When a neutral As-on-Sb antisite defect (As<sub>Sb</sub>) (next to 1 Al and 3 Ga) in Ga<sub>5</sub>Al<sub>2</sub>As<sub>3</sub>Sb<sub>4</sub> [Imm2] (28-atom simulation cell) is calculated with r²SCAN, the theoretical widest gap near the Fermi level is 0.377 eV and the theoretical gap between filled and empty levels is 0.377 eV.